Computed values

| Compound | Space group | Functional | Remark | Result | measured |
|---|---|---|---|---|---|
| tetragonal Ag$_{2}$Pt$_{3}$ | I4/mmm | MACE-MPA-0 (machine-learned potential) | - | elastic constant C44 59.87 GPa; Poisson's ratio (Hill average) 0.356; longitudinal speed of sound in a polycrystal 3.715 km/s; transverse speed of sound in a polycrystal 1.756 km/s; elastic Debye temperature 231.4 K | - |
| trigonal K$_{3}$H$_{2}$Cl | P-3m1 | DFT-HSE06 | - | elastic constant C44 11.19 GPa; Poisson's ratio (Hill average) 0.226; longitudinal speed of sound in a polycrystal 4.088 km/s; transverse speed of sound in a polycrystal 2.431 km/s; elastic Debye temperature 270.1 K | - |
| rhombohedral TiHfMg$_{2}$O$_{6}$ | R3 | SevenNet-0+D3(BJ) (machine-learned potential) | - | elastic constant C44 75.18 GPa; highest zone-centre vibration of the computed cell 751.4 cm⁻¹; Poisson's ratio (Hill average) 0.302; longitudinal speed of sound in a polycrystal 6.895 km/s; transverse speed of sound in a polycrystal 3.671 km/s; elastic Debye temperature 551.9 K | - |
| rhombohedral Al$_{2}$FeLaO$_{6}$ | R3 | PET-OMat-S (machine-learned potential) | not the ground state | elastic constant C44 82.16 GPa; Poisson's ratio (Hill average) 0.260 | - |
| rhombohedral lanthanum oxide | R-3c | AM05 | - | elastic constant C44 43.89 GPa; Poisson's ratio (Hill average) 0.316; longitudinal speed of sound in a polycrystal 5.190 km/s; transverse speed of sound in a polycrystal 2.689 km/s; elastic Debye temperature 345.8 K | La2O3 (P-3m1): Debye temperature = 433 K |
| tetragonal NiAg$_{2}$Sr$_{2}$O$_{2}$Se$_{2}$ | I4/mmm | CHGNet 0.3.0 (machine-learned potential) | - | elastic constant C44 7.03 GPa; Poisson's ratio (Hill average) 0.386; longitudinal speed of sound in a polycrystal 3.507 km/s; transverse speed of sound in a polycrystal 1.514 km/s; elastic Debye temperature 191.5 K | - |
| trigonal AlSiO$_{3}$ | P-31m | SevenNet-l3i5 (machine-learned potential) | - | elastic constant C44 42.54 GPa; Poisson's ratio (Hill average) 0.254; longitudinal speed of sound in a polycrystal 8.405 km/s; transverse speed of sound in a polycrystal 4.827 km/s; elastic Debye temperature 711.4 K | - |
| tetragonal CrPO$_{5}$ | P4/n | rVV10 | - | elastic constant C44 33.48 GPa; largest spin moment on one atom 0.791 μB; Poisson's ratio (Hill average) 0.181 | - |